DFT results

compound; space group; theory; remark; mixing enthalpy with respect to Pa3̄ CrSe₂ and Pa3̄ CrTe₂ [meV per atom]
Cr4Te5Se3; R3; DFT (LDA); doubtful: it includes the strain energy of another functional's geometry; 32.13